a-SiO2 slab with 4.1 surface OH per nm², reaction O-H* + Ru(tmm)(CO)3 → O-Ru(CO)3(tmm·H)* (Ru(tmm)(CO)3 = tricarbonyl(trimethylenemethane)ruthenium) at a full inhibitor layer of 2,2,6,6-tetramethyl-3,5-heptanedione (enol) (bound by Hthd + OH* → C11H19O2* + H2O; 1.4 per nm²), 1.45 nm² supercell, gas pressure 10 Pa by transition-state theory on rev-vdW-DF2//r2SCAN+rVV10 (remark: not checked against measurements; an unconfirmed saddle; one patch of a glass that a learned potential made; the reference layer relaxed to a lower form; the slab has a lower form; with estimated vibrations) -> Arrhenius activation energy referenced to the adsorbed state at 250 °C 1.98 eV, log10 of the forward rate constant from the adsorbed state (s⁻¹) at 250 °C -7.1, log10 of the backward rate constant (s⁻¹) at 250 °C 5.8, log10 of the forward turnover frequency in s⁻¹ at 250 °C, neglecting the reverse reaction -16.8
a-Al2O3 slab with 7.2 surface OH per nm², reaction O-H* + MoCl5 → O-MoCl4* + HCl at a full inhibitor layer of (dimethylamino)trimethylsilane (bound by SiMe3(NMe2) + H* → SiC3H9* + C2H7N; 2.7 per nm²), 1.11 nm² supercell, gas pressure 10 Pa by transition-state theory on HSE06-D3(BJ)//r2SCAN+rVV10 (remark: not checked against measurements; one patch of a glass that a learned potential made; the slab has a lower form; with estimated vibrations) -> Arrhenius activation energy referenced to the adsorbed state at 400 °C 1.07 eV, log10 of the forward rate constant from the adsorbed state (s⁻¹) at 400 °C 3.7, log10 of the backward rate constant (s⁻¹) at 400 °C 11.7, log10 of the reaction probability per impingement at T = 400 °C -7.7
amorphous Si3N4 with 4.3 NH2 and 4.3 NH per nm², reaction N-H* + Hf(NMe2)4 → N-Hf(NMe2)3* + HNMe2 (Hf(NMe2)4 = tetrakis(dimethylamido)hafnium) at a full inhibitor layer of hexafluoroacetylacetone (enol) (bound by Hhfac + NH2* → C5HO2F6* + NH3; 1.7 per nm²), 1.16 nm² cell, gas at 10 Pa by transition-state theory on rev-vdW-DF2//r2SCAN+rVV10 (remark: not checked against measurements; its edge-sharing tetrahedra may be unusually reactive; one patch of a glass that a learned potential made; the slab has a lower form; with estimated vibrations) -> Arrhenius activation energy referenced to the adsorbed state at 250 °C 2.14 eV, log10 of the forward rate constant from the adsorbed state (s⁻¹) at 250 °C -12.0, log10 of the reaction probability per impingement at T = 250 °C -26.7
bare TiN(100), reaction MoO2Cl2 → MoO2Cl* + Cl* at a full inhibitor layer of hexafluoroacetylacetone (enol) (bound by Hhfac → C5HO2F6* + ½ H2; 2.8 per nm²), 1.78 nm² cell, gas at 10 Pa by transition-state theory on optB88-vdW//r2SCAN+rVV10 (remark: not checked against measurements; an unconfirmed saddle; its electronic state is in doubt; with estimated vibrations) -> Arrhenius activation energy referenced to the adsorbed state at 400 °C 0.87 eV, log10 of the forward rate constant from the adsorbed state (s⁻¹) at 400 °C 4.0, log10 of the forward turnover frequency in s⁻¹ at 400 °C, neglecting the reverse reaction -6.0